DFT results

| compound | symmetry | functional | energy of mixing from Pt3Sn and Pd3Sn in the Pm-3m structure [meV/atom] |
|---|---|---|---|
| Pd2PtSn | P4/mmm | RPA@r2SCAN | -20.56 |